First-principles data

r2SCAN meta-GGA predicts that rhombohedral CuGaSn (space group R-3m) has a permittivity at 633 nm (ε1) of -37 and a permittivity at 633 nm (ε2) of 42. r2SCAN meta-GGA gives ZrAgInSn (space group Pmmm) a shear modulus of 39.2 GPa, a Young's modulus of 103 GPa, a Poisson ratio of 0.32, a density of 8.56 g/cm³, a hydrostatic bulk modulus of 94.7 GPa and a universal anisotropy index of 0.27.